Simulation summary

CaFCl (P4/nmm, #129), neutral Cl interstitial (Clᵢ), under +0.75% of biaxial strain in the (001) plane, 24-atom cell, from the pure elements by r²SCAN (remark: doubtful: it includes the strain energy of another functional's geometry) -> defect formation energy 4.55 eV